First-principles data

Formula & Space group & System & Functional & Remark & Result \\
\hline
inverse perovskite Ba₃GeO(100) surface & No. 62 & 11.3 Å slab & sX-LDA & - & electron affinity (EA) 2.02 eV \\
Ti4NbRu5 & P4/mmm & - & r²SCAN & - & theoretical Eg 0.00 eV \\
Cs2TlCl5 & I4mm & - & PET-OMAD-S+D3(BJ) (machine-learned potential) & without LO-TO splitting & highest-frequency Γ mode without LO–TO splitting 282 cm-1 \\
tetragonal Cd₂SeTe(100) surface & No. 129 & 8.3 Å slab & sX-LDA & - & theoretical Eg 1.39 eV \\